First-principles data

With r2SCAN meta-GGA, we obtain for Pd4Ag (space group R-3m) a theoretical band gap of 0.0 eV.
Calculations on Bi_Au[0] in Au1 Bi6 Pd1 (space group #148) (cell size N_atoms = 32) with HSE06 hybrid DFT yield a density of states N(E) averaged over approximately EF ± 0.4 eV of 0.464 states/eV per atom.
With PBEsol+DMFT, we obtain for Fe1 Ga1 Mn2 (space group #123) a largest persistent d-electron local moment in the paramagnet of 2.062 μB and a maximum instantaneous local moment of a d shell of 2.728 μB.
Calculations on a neutral Cu vacancy in IrCuIn4 (space group P4/mmm) (24-atom cell) with SOGGA yield a density of states N(E) averaged over approximately EF ± 0.4 eV of 0.461 states/eV per atom.
With optB88-vdW, we obtain for Ba1 Nb7 O9 (space group #123) a density of states N(E) averaged over approximately EF ± 0.4 eV of 0.287 states/eV per atom.
With r2SCAN meta-GGA, we obtain for Co1 Ge2 Pt1 (space group #11) a density of states N(E) averaged over approximately EF ± 0.4 eV of 0.273 states/eV per atom.
Calculations on V_Sn[0] in Ge5 Se5 Sn1 Te1 (space group #156) (48-atom cell, μi = μi(pure element)) with r2SCAN meta-GGA (remark: doubtful: it includes the strain energy of another functional's geometry) yield a ΔEf of 0.0 eV.
With PET-OMat-S (machine-learned potential), we obtain for a neutral H interstitial in CuCoCr4S8 (space group F-43m) (28-atom cell, from the pure elements) a ΔEf of 0.4 eV.
With SG4, we obtain for the (11-20) surface of RhCu3Al6 (space group P3m1) (8.3 Å film) (remark: doubtful: it includes the strain energy of another functional's geometry) a surface energy per unit area of 1.5 J m⁻².
Calculations on Al1 Ga2 Gd3 Ni3 (space group #38) with r2SCAN meta-GGA yield a net magnetic moment μ of 2.5 μB per atom.
With HSE06+D3(BJ), we obtain for Br1 Cl3 W1 (space group #71) (remark: doubtful) a theoretical widest band gap in the vicinity of the Fermi level of 1.105 eV.
Calculations on Mn_Co in Co4 Ir1 Nb1 (space group #216) (1 out of 16) with HSE06 hybrid DFT (remark: doubtful: the run may have ended in a false, metastable or unconverged electronic or spin state) yield a substitutional energy of -0.8 eV.